First-principles data

Crystal, Space group, Case, Functional, Workfunction [eV], experiment
Ga6Mn5 (20-1), C2/m, -, r2SCAN, 4.2, -
FeTaTe2 (100), P2_1/c, -, r²SCAN+rVV10, 4.4, -
Sc2Ti, I4/mmm, (001) surface, r2SCAN, 2.9, -
Li2CuIn2, R-3m, (01-15) surface, r2SCAN, 4.0, -
Fe3Ir4, I4/mmm, (107) surface, r2SCAN, 5.1, -
Mg3Au2Zn, Cmmm, (041) surface, r2SCAN, 3.9, -
Ho3Cu7Si4, C2/m, (100) surface, r2SCAN, 3.7, -
As2CrTi (20-21), P-3m1, -, r2SCAN, 4.4, -
Ag2STe2 (20-1), C2/m, -, r²SCAN+rVV10, 5.1, -
fcc indium metal (100), -, -, r2SCAN, 4.0, "In (tetragonal, In type, I4/mmm): work function 4.08 eV"
Cu15Zn4In, P4/mmm, (113) surface, r2SCAN, 4.5, -
In5Sn2Bi5, C2/m, (010) surface, r²SCAN+rVV10, 3.9, -